Computed values

1. MgZnO2 (Pmc21), B on Zn's site, an ordered alloy, with the pure elements as reservoirs: r2SCAN with HSE06 band edges (remark: not checked against measurements) defect formation enthalpy with the Fermi energy at midgap -1.63 eV, stable charge state q at midgap EF 1 e
2. zinc-blende CdTe (F-43m), Co on Cd's site, with the pure elements as reservoirs: r2SCAN+rVV10 with HSE06 band edges (remark: not checked against measurements) defect formation enthalpy with the Fermi energy at midgap 1.23 eV, stable charge state q at midgap EF 0.00 e